Within r²SCAN+rVV10, Bi10 Ca11 (No. 139) is found to have a Fermi-level DOS projected onto Ca 3d orbitals (per eV per Ca atom) of 0.12, a Fermi-level DOS projected onto Bi 6s orbitals (per eV per Bi atom) of 0.023 and a Fermi-level DOS projected onto Bi 6p orbitals (per eV per Bi atom) of 0.35.
Within r²SCAN+U, Cl5 F4 Pu4 (No. 87) is found to have a Fermi-level DOS projected onto Pu 6d orbitals (per eV per Pu atom) of 0.095, a Fermi-level DOS projected onto Pu 5f orbitals (per eV per Pu atom) of 2.61, a Fermi-level DOS projected onto Cl 3p orbitals (per eV per Cl atom) of 0.026 and a Fermi-level DOS projected onto F 2p orbitals (per eV per F atom) of 0.025.